{"compound": "Sc5Bi2As", "space_group": "Pnma", "method": "r2SCAN", "states at the Fermi level [per eV per atom]": 0.72}
{"compound": "YbNiIr", "space_group": "Imma", "method": "r2SCAN", "absorption of a small sphere in water (400 to 700 nm) [μm²/μm³]": 17, "absorption of a small sphere in water (700 to 1350 nm) [μm²/μm³]": 3.7}
{"compound": "TlCu2F4", "space_group": "C2/c", "method": "r2SCAN", "states at Fermi level with spin-orbit coupling [per eV per atom]": 0.45}
{"compound": "BiFeIO6", "space_group": "P-31c", "method": "r2SCAN", "nearest neighbours (I–O) [Å]": 1.97, "nearest neighbours (Fe–O) [Å]": 2.03, "nearest neighbours (Bi–O) [Å]": 2.39}